We ran HISS on a neutral H interstitial in Cu2GeTe3 in Cc (36-atom cell) and found that its density of states N(E) averaged over approximately E_F ± 0.4 eV is 0.185 states/eV per atom.